DFT results

MgGePAs (space group I212121) was studied in DFT-r2SCAN, where its energy of formation equals -0.38 eV per atom.